DFT results

formula, space group, theory, result
Ca2 Na3 Se6 U1, "C2/m, no. 12", r2SCAN+rVV10, number of electrons in occupied 6d states per U atom 2.7; number of electrons in occupied 5f states per U atom 2.8; centre of gravity of the occupied U 5f states with respect to the top of the valence band -0.56 eV; number of electrons in occupied 4p states per Se atom 4.9; centre of gravity of the occupied Se 4p states with respect to the top of the valence band -1.43 eV
K2NiF4-type dicalcium germanate, -, DFT (r2SCAN), number of electrons in occupied 4s states per Ge atom 0.5; centre of gravity of the occupied Ge 4s states with respect to the top of the valence band -7.94 eV; number of electrons in occupied 4p states per Ge atom 0.9; centre of gravity of the occupied Ge 4p states with respect to the top of the valence band -4.94 eV; number of electrons in occupied 2p states per O atom 5.2; centre of gravity of the occupied O 2p states with respect to the top of the valence band -2.15 eV
Ga4 Ni1 Pd3, "R3, no. 146", DFT (r2SCAN), number of electrons in occupied 3d states per Ni atom 8.9; centre of gravity of the occupied Ni 3d states with respect to the Fermi energy -1.67 eV; number of electrons in occupied 4d states per Pd atom 9.3; centre of gravity of the occupied Pd 4d states with respect to the Fermi energy -3.61 eV; number of electrons in occupied 4s states per Ga atom 1.1; centre of gravity of the occupied Ga 4s states with respect to the Fermi energy -6.84 eV
Cr1 Si2 Ti1, "Pbam, no. 55", DFT (r2SCAN), number of electrons in occupied 3d states per Ti atom 3.0; centre of gravity of the occupied Ti 3d states with respect to the Fermi energy -2.20 eV; number of electrons in occupied 3d states per Cr atom 5.5; centre of gravity of the occupied Cr 3d states with respect to the Fermi energy -2.17 eV; number of electrons in occupied 3p states per Si atom 2.9; centre of gravity of the occupied Si 3p states with respect to the Fermi energy -3.99 eV
K2Co(SO4)2·6H2O, P21/c, r2SCAN+U, number of electrons in occupied 3p states per K atom 6.0; centre of gravity of the occupied K 3p states with respect to the top of the valence band -11.75 eV; number of electrons in occupied 3d states per Co atom 7.2; centre of gravity of the occupied Co 3d states with respect to the top of the valence band -1.91 eV; number of electrons in occupied 1s states per H atom 0.4; centre of gravity of the occupied H 1s states with respect to the top of the valence band -7.61 eV
NaMnMoF6, P-31c, r2SCAN+U, number of electrons in occupied 3d states per Mn atom 5.1; centre of gravity of the occupied Mn 3d states with respect to the top of the valence band -1.95 eV; number of electrons in occupied 4d states per Mo atom 3.8; centre of gravity of the occupied Mo 4d states with respect to the top of the valence band -2.51 eV; number of electrons in occupied 2p states per F atom 5.7; centre of gravity of the occupied F 2p states with respect to the top of the valence band -4.43 eV
Br1 Po3, "P1̄, no. 2", r2SCAN+rVV10, number of electrons in occupied 6p states per Po atom 3.8; centre of gravity of the occupied Po 6p states with respect to the Fermi energy -3.25 eV; number of electrons in occupied 4p states per Br atom 5.5; centre of gravity of the occupied Br 4p states with respect to the Fermi energy -2.95 eV
Y2B3C2, Cmmm, DFT (r2SCAN), number of electrons in occupied 4d states per Y atom 1.9; centre of gravity of the occupied Y 4d states with respect to the Fermi energy -3.37 eV; number of electrons in occupied 2p states per B atom 2.4; centre of gravity of the occupied B 2p states with respect to the Fermi energy -4.90 eV; number of electrons in occupied 2p states per C atom 3.4; centre of gravity of the occupied C 2p states with respect to the Fermi energy -4.69 eV